First-principles data

Calculations on an O atom (bonded to 1 Si at 1.60 Å and 1 Al at 1.77 Å with an angle of 131°; 0.5 Å into the amorphous Al2O3 from the interface) in a stack of all-amorphous Al2O3-on-SiO2 stack with HSE06 (remark: one small model of the interface) yield an intrinsic-atomic-orbital (IAO) charge of O (ground state) of -0.93 e. Calculations on the initial uptake of (cyclopentadienyl)tris(dimethylamido)hafnium after the inhibitor acetylacetone (enol) (100 Pa; a full layer wherever it stays) on bare W(110) vs. a-SiO2 (4.1 OH/nm²) (at 10 Pa precursor) with transition-state theory on optB88-vdW//r²SCAN+rVV10 (no better than guessing on published processes) (remark: r2SCAN+rVV10 missed its lab check on sticking probabilities; first steps on ideal surfaces, not a film's selectivity; one patch of a glass that a learned potential made; the slab has a lower form; this approach missed its lab check on selectivity; uptake on W(110) may be too low) yield a log10 of the uptake rate on W(110) over that on SiO2 (150 °C) of -26.9, a log10 of the uptake rate on W(110) over that on SiO2 (250 °C) of -23.9 and a log10 of the uptake rate on W(110) over that on SiO2 (350 °C) of -21.8.